Computed values

## Cs2Sc2TiS6 [C2/m]
r2SCAN results
r2SCAN gap without the coupling: 1.30 eV

## C6H8N12Zn [P-1]
r2SCAN results
r2SCAN gap without the coupling: 3.51 eV